DFT results

Task: estimate the PET-OMAD-S (machine-learned potential) result for Li2CuVS4 in P-42m (remark: doubtful: the cell and its end members may not have kept one structure).
Answer: E_mix (ref. Cu3VS4 and Li3VS4, both P-43m) -6.100 meV per atom